| crystal | symmetry | functional | DD-r2SCANH minimum direct gap minus fundamental gap [eV] |
|---|---|---|---|
| LiY2AgO4 | C2 | DD-r²SCANH with spin-orbit coupling | 2.11 |